Calculated properties

rev-vdW-DF2 predicts that an ordered monolayer of the carboxylic acid C9H18O2 (R-COOH → RCOO* + H*, R = octyl, H* on a surface anion) on uncoated GaN(10-10) substrate (molecular coverage 3.04 nm⁻², 1 per periodic cell) (remark: this kind of calculation missed its lab check) has a monolayer height, measured from the uncoated surface's highest atom to the molecules' highest atom with H omitted of 8.1 angstrom. HSE06 ΔSCF on r2SCAN+rVV10 geometries predicts that a C atom (in C7H12NOZr; bonded to H, 2 C and Zr; one of 5 alike) of the adsorbed product of the step O-Zr(C5H5)(NMe2)2* + H2O → O-Zr(C5H5)(NMe2)(OH)* + HNMe2 (earlier: ZrCp(NMe2)3 binds at O-H and loses NMe2 as HNMe2) on hydroxyl-covered monoclinic HfO2(-111) with OH densities of 2.3 nm⁻² (terminal) and 2.3 nm⁻² (bridging) (θ = 0.76 nm⁻²) (remark: not checked against measurements; the product may have lower forms) has a C 1s binding energy shift with respect to C bonded to H, 2 C and Zr in the free CpZr(NMe2)3 molecule of 0.06 eV. HSE06 hybrid DFT predicts that a gallium vacancy near the interface of SiO2 with the two polar faces of GaN (3.3-Å depth in GaN relative to interface 1, (0001) (Ga-polar) GaN face adjoining SiO2, bonded to 4 N atoms) (remark: one site in one model; the defect moves or rebonds away from this site; this method missed its lab check; includes rebonding) has a total mass-weighted displacement, +2/0 of 12.3 amu^½ Å. HSE06 hybrid DFT gives the F_i-Li_Zn complex in IGZO in P2/m (cation-ordered cell, M = 3 μB at charge +1, M = 2 μB at charge 0, metastable structure in charge state 0) (remark: the same atoms are lower as another defect; from an extrapolated curve; such barriers missed their lab check, and real ones can be far lower) an E_b,n (classical, CC diagram, q = +1 before capture) of 0.33 eV, a Marcus barrier for electron capture in charge state +1 of 0.67 eV, a classical barrier to hole trapping by the defect in charge state 0, from configuration-coordinate curves of 0.11 eV and a Marcus barrier for hole capture in charge state 0 of 0.13 eV.